First-principles data

crystal, system, method, remark, result
amorphous In-Zn oxide (In:Zn = 2:1), "O atom (bonded to 2 In and 2 Zn at 1.97 to 2.23 Å), defect-free, quenched sample 6", r2SCAN meta-GGA, such values missed their lab check; a learned potential made the glass, C_Q (e²qQ/h) of ¹⁷O 1.88 MHz; electric-field-gradient (EFG) asymmetry η 0.85
amorphous Ga-Zn oxide (Ga:Zn = 2:1), "O atom (bonded to 2 Ga and 2 Zn; 2.98 Å from the defect) at an O vacancy holding one H (charge -1; as H on metal; the missing O was bonded to 3 Ga; nearest metals Ga at 1.2 Å, Ga at 1.8 Å, Ga at 2.8 Å, Ga at 2.9 Å and Zn at 3.5 Å)", HSE06 on r2SCAN geometries, such values missed their lab check; a learned potential made the glass; metals trap two of the electrons, C_Q (e²qQ/h) of ¹⁷O 2.18 MHz
In-Zn-O in the amorphous phase (In:Zn at. ratio 5:1), "O atom (bonded to 3 In; 3.89 Å from the defect) at an O vacancy holding two H (charge 0; as two H on metals; the missing O was bonded to 3 In; nearest metals In at 2.0 Å, In at 2.3 Å, In at 2.5 Å, Zn at 2.9 Å and In at 3.4 Å)", r2SCAN meta-GGA, such values missed their lab check; a learned potential made the glass, C_Q (e²qQ/h) of ¹⁷O 5.33 MHz; electric-field-gradient (EFG) asymmetry η 0.24
amorphous In-Ga-Zn oxide (In:Ga:Zn = 1:4:1), "O atom (bonded to 4 Ga at 1.97 to 2.11 Å), defect-free, quenched sample 7", HSE06 on r2SCAN geometries, such values missed their lab check; a learned potential made the glass, C_Q (e²qQ/h) of ¹⁷O 1.63 MHz
In-Zn-O in the amorphous phase (In:Zn at. ratio 1:2), "O atom (bonded to 2 In and 2 Zn; 3.38 Å from the defect) at interstitial H (charge +1; as a hydroxyl; nearest metals Zn at 2.4 Å, Zn at 2.5 Å, Zn at 2.6 Å, In at 2.7 Å and Zn at 3.0 Å)", r2SCAN meta-GGA, such values missed their lab check; a learned potential made the glass, C_Q (e²qQ/h) of ¹⁷O 1.94 MHz; electric-field-gradient (EFG) asymmetry η 0.55
amorphous indium gallium zinc oxide with an atomic ratio of In:Ga:Zn = 3:2:1, "O atom (bonded to 3 In and 1 Ga; to 2 In and 1 Ga without the defect; 2.74 Å from the defect) at interstitial H (charge -1; as H on metal; nearest metals Ga at 1.6 Å, Ga at 2.9 Å, In at 3.0 Å, Zn at 3.5 Å and Ga at 3.5 Å)", LAK on r2SCAN geometries, such values missed their lab check; a learned potential made the glass; usually not the lowest form at this charge, C_Q (e²qQ/h) of ¹⁷O 1.42 MHz
In-Ga-O in the amorphous phase (In:Ga at. ratio 3:1), "O atom (bonded to 4 In; 2.97 Å from the defect) at interstitial H (charge +1; as a hydroxyl; nearest metals Ga at 2.2 Å, In at 2.6 Å, In at 2.6 Å, In at 2.7 Å and In at 2.7 Å)", r2SCAN meta-GGA, such values missed their lab check; a learned potential made the glass, C_Q (e²qQ/h) of ¹⁷O 2.16 MHz; electric-field-gradient (EFG) asymmetry η 0.64
amorphous indium gallium zinc oxide with an atomic ratio of In:Ga:Zn = 2:3:1, "O atom (bonded to 3 Ga; to 3 Ga and 1 Zn without the defect; 2.23 Å from the defect) at an O vacancy (charge 0; the missing O was bonded to 3 In and 1 Ga; nearest metals In at 1.7 Å, In at 2.3 Å, Ga at 2.5 Å, Ga at 2.8 Å and In at 2.8 Å)", r2SCAN meta-GGA, "such values missed their lab check; a learned potential made the glass; the sign means little, as η is near 1", C_Q (e²qQ/h) of ¹⁷O 5.10 MHz; electric-field-gradient (EFG) asymmetry η 0.98
amorphous indium gallium zinc oxide with an atomic ratio of In:Ga:Zn = 2:1:3, "O atom (bonded to 2 In, 1 Ga and 1 Zn; 2.95 Å from the defect) at interstitial H (charge +1; as a hydroxyl; nearest metals Zn at 2.3 Å, Ga at 2.5 Å, Ga at 2.6 Å, In at 2.6 Å and In at 2.9 Å)", r2SCAN meta-GGA, such values missed their lab check; a learned potential made the glass, C_Q (e²qQ/h) of ¹⁷O 0.96 MHz; electric-field-gradient (EFG) asymmetry η 0.31
Ga-Zn-O in the amorphous phase (Ga:Zn at. ratio 1:5), "O atom (neighbours Zn at 1.77 Å (which has 2 O), Zn at 1.91 Å (4 O), Zn at 1.92 Å (4 O); 3.07 Å from the defect) at an O vacancy (charge +2; the missing O was bonded to 1 Ga and 2 Zn; nearest metals Ga at 1.8 Å, Zn at 2.1 Å, Zn at 2.5 Å, Zn at 3.2 Å and Zn at 3.6 Å)", LAK on r2SCAN geometries, "such values missed their lab check; a learned potential made the glass; the sign means little, as η is near 1", C_Q (e²qQ/h) of ¹⁷O -3.45 MHz; electric-field-gradient (EFG) asymmetry η 0.95
Ga-Zn-O in the amorphous phase (Ga:Zn at. ratio 5:1), "O atom (bonded to 3 Ga and 1 Zn; to 2 Ga and 1 Zn without the defect; 2.95 Å from the defect) at interstitial H (charge -1; as a hydroxyl; nearest metals Ga at 2.5 Å, Ga at 2.5 Å, Ga at 2.5 Å, Zn at 2.6 Å and Ga at 3.2 Å)", LAK on r2SCAN geometries, such values missed their lab check; a learned potential made the glass; metals trap two of the electrons, C_Q (e²qQ/h) of ¹⁷O -2.69 MHz
In-Ga-O in the amorphous phase (In:Ga at. ratio 2:1), "O atom (bonded to 2 In and 1 Ga; 2.80 Å from the defect) at an O vacancy holding one H (charge +1; as H on metal; the missing O was bonded to 2 In and 1 Ga; nearest metals Ga at 1.9 Å, In at 2.3 Å, In at 2.6 Å, In at 3.2 Å and In at 3.4 Å)", LAK on r2SCAN geometries, such values missed their lab check; a learned potential made the glass, C_Q (e²qQ/h) of ¹⁷O 6.00 MHz